DFT results

Calculations on the reaction SiH3Cl(g) → SiH2Cl* + H* (dissociative adsorption) at the two atoms of the upper terrace's last dimer (bare Si and bare Si) on otherwise H-covered Si(001)-2×1 with rebonded SB steps (4.73 nm² cell) with RPBE//r²SCAN+rVV10 (remark: r2SCAN+rVV10 missed its lab check on barriers) yield an activation barrier relative to the adsorbed state of 0.18 eV, a TS energy vs. separated reactants of 0.38 eV, an activation energy of the reverse reaction of 2.12 eV and an overall reaction barrier, maximum energy rise from any state to a subsequent state of 0.38 eV.

Calculations on the etch step (*O)3Si(CH3) + HF(g) + H2O(g) → (*O)3SiF + CH4(g) + H2O(g) (HF replacing CH3, with H2O as the proton's relay) on α-cristobalite SiO2(101) with 4.9 single silanols per nm² (1.63 nm² cell) with r²SCAN+rVV10 (remark: this method missed its lab check on barriers; a higher saddle may lie on the way; a lower path may exist; other bonds change too) yield an activation barrier relative to the adsorbed reactants of 2.09 eV, an E_TS (relative to separated reactants) of 0.67 eV and an activation energy of the reverse reaction starting from the adsorbed products of 2.58 eV.

With HSE06-D3(BJ)//r²SCAN+rVV10, we obtain for the etch step Cl2(g) → Cl (on a further Ge) + Cl (on a further Ge), with the surface's Ge-Ge and Ge-Ge parted, and Ge-H formed (the first reaction of Cl2 near the Ge-Ge back bond of (*Ge)2GeCl2; once the site has reacted with 1 HCl) on slab of Ge(111) whose top-layer atoms are each capped with one H (simulation box with 1.25 nm² in-plane area) (remark: r2SCAN+rVV10 missed its lab check on barriers; a lower path may exist; another bond may react more easily; its electronic state is in doubt) an activation barrier relative to the adsorbed reactants of 0.92 eV, an E_TS (relative to separated reactants) of 0.63 eV, a reverse barrier height of 1.48 eV and an effective barrier (largest energy rise from an earlier to a later state along the pathway) of 0.92 eV.